DFT-r2SCAN run on RuAg₃F₇ (Cm) (remark: doubtful: it includes the strain energy of another functional's geometry) finished: formation energy = -1.54 eV/atom